When H substituting for F in scandium fluoride in Pm-3m (site fraction 1/24) is calculated with r2SCAN+SOC, the substitution energy is 5.4 eV.